Computed values

According to TASK, a •O=Hf2 center near the interface of a-HfO$_2$ with single-layer WSe$_2$ (1.0 Å into the amorphous HfO2 from interface 2) (remark: one site in one model; shallow levels aren't counted; a metastable neutral radical may be missing) has a stable charge state across the band gap of monolayer WSe$_2$ of -1 e.